Calculated properties

## tetragonal manganese aluminum indium nitride Mn2AlInN (space group #123), lattice fixed to that of Mn2FeInN
PBEsol+DMFT results
largest lasting moment of a d shell in the paramagnet: 1.633 μB
largest instantaneous moment of a d shell: 2.446 μB
mass enhancement of the quasiparticles: 3.427

## cubic iron monoaluminide (FeAl) (space group #221), ε_biax = +1.6% in the (111) plane
PBEsol+DMFT results
largest lasting moment of a d shell in the paramagnet: 0.621 μB
largest instantaneous moment of a d shell: 1.750 μB
mass enhancement of the quasiparticles: 1.760

## CrRhPd6 (space group P4/mmm), -1% biaxial strain in the (110) plane
PBEsol+DMFT results
largest lasting moment of a d shell in the paramagnet: 4.118 μB
largest instantaneous moment of a d shell: 4.245 μB

## trigonal TiZr3S4Se4 (space group #156)
PBEsol+DMFT results
largest lasting moment of a d shell in the paramagnet: 0.067 μB
largest instantaneous moment of a d shell: 1.442 μB